r²SCAN predicts that an O atom (bonded to 3 In at 2.05 to 2.15 Å) in InGaZnO₄ in the amorphous phase (quenched, defect-free, sample ID 4) (remark: such values missed their lab check; a learned potential made the glass) has a quadrupole coupling C_Q of ¹⁷O of 4.75 MHz and a field-gradient asymmetry η of 0.27.